We ran r2SCAN on Zn3Fe13 (No. 221) and found that its net spin moment is 2.10 Bohr magnetons per atom.
We ran r2SCAN on Ti8C3N2 (C2/m) and found that its net spin moment is 0.00 Bohr magnetons per atom.
We ran HSE06 on TaNd3O7 (No. 63) (remark: 4f moments left out) and found that its net spin moment is 0.00 Bohr magnetons per atom.
We ran r2SCAN+rVV10 on Dy2GeO5 (No. 15) (remark: 4f moments left out) and found that its net spin moment is 0.00 Bohr magnetons per atom.
When Sc3SiSe2 (No. 15) is calculated with r2SCAN, the net spin moment is 0.00 Bohr magnetons per atom.
We ran r2SCAN on K2NiF4-type MgRb2F4 and found that its net spin moment is 0.00 Bohr magnetons per atom.
We ran HSE06 on PmLiTe2 (No. 156) (remark: 4f moments left out) and found that its net spin moment is 0.00 Bohr magnetons per atom.
We ran r2SCAN on ZrHf3N (No. 2) and found that its net spin moment is 0.00 Bohr magnetons per atom.
We ran r2SCAN+rVV10 on Tl2Li2GeTe4 (No. 72) and found that its net spin moment is 0.00 Bohr magnetons per atom.
When orthorhombic strontium tin oxide (No. 62) is calculated with r2SCAN+rVV10, the net spin moment is 0.00 Bohr magnetons per atom.
When Ru2Ba3O9 (No. 166) is calculated with r2SCAN, the net spin moment is 0.00 Bohr magnetons per atom.
When ZnCd2Hg2Te5 (No. 5) is calculated with r2SCAN+rVV10, the net spin moment is 0.00 Bohr magnetons per atom.
We ran rev-vdW-DF2 on CaGeN2 (I-42d) and found that its net spin moment is 0.00 Bohr magnetons per atom.
When MgSc2O (No. 166) is calculated with r2SCAN+rVV10, the net spin moment is 0.00 Bohr magnetons per atom.
When AgSb3 (No. 166) is calculated with r2SCAN+rVV10, the net spin moment is 0.00 Bohr magnetons per atom.
When ZrSc3N3 (No. 12) is calculated with r2SCAN, the net spin moment is 0.00 Bohr magnetons per atom.